DFT results

Q: What does optB88-vdW//rev-vdW-DF2 give for CC(CF3)O(a) → CF3CO(a) + C(a) on the ruthenium (0001) surface (remark: the same calculation in rev-vdW-DF2 missed its lab check)?
A: The activation energy (Ea) relative to the adsorbed reactant state is 0.59 eV.

Task: estimate the r2SCAN+rVV10//rev-vdW-DF2 result for the reaction Ir(EtCp)(cod)* → Ir(cyclo[CCH2CH2CHCHCH2CH2CH])(EtCp)* + H* on Ir(111) precovered with 0.6 (EtCp) per nm² (1.61 nm² cell, cod: 1,5-cyclooctadiene) (remark: the same calculation in rev-vdW-DF2 missed its lab check on clean surfaces' barriers).
Answer: activation energy (Ea) relative to the adsorbed reactant state 0.49 eV

Q: What does RPBE//rev-vdW-DF2 give for the reaction Mo((CH3)3CN)* → MoN* + CH3C(CH3)CH3* on Mo/N-terminated β-Mo2N(001) (remark: the program warned about an electronic state; the barrier may be too low, as DFT didn't follow the whole path)?
A: The activation energy (Ea) relative to the adsorbed reactant state is 1.37 eV.

Q: What does rev-vdW-DF2 give for the reaction CH2OH* → CH2* + OH* on Ni-terminated δ-Ni2Si(100) (axes b < a < c) (remark: this method missed its lab check)?
A: The activation energy (Ea) relative to the adsorbed reactant state is 0.56 eV.